When tetragonal TiIr (uniaxial strain ∥ [110]: -1.6%) is calculated with HSEsol, the density of states within about 0.2 eV of the Fermi level is 0.582 states/eV per atom, the mean Fermi velocity is 5.931 10⁵ m/s, the energy relative to the unstrained cell is 2.486 meV/atom and the uniaxial stress, positive in tension is -3.062 GPa.
We ran r2SCAN on tetragonal NbTaGe (P4/nmm) and found that its density of states within about 0.2 eV of the Fermi level is 0.485 states/eV per atom.
When Ti2Si (I4/mcm) is calculated with HSE06, the density of states within about 0.2 eV of the Fermi level is 0.341 states/eV per atom, the shear modulus (Hill average) is 110.3 GPa, the Young's modulus (Hill average) is 268.3 GPa, the elastic constant C11 is 275.1 GPa, the elastic constant C12 is 110.9 GPa and the elastic constant C13 is 77.67 GPa.
We ran LDA on orthorhombic TiNbRu3Al3 (Pmm2) and found that its density of states within about 0.2 eV of the Fermi level is 0.730 states/eV per atom.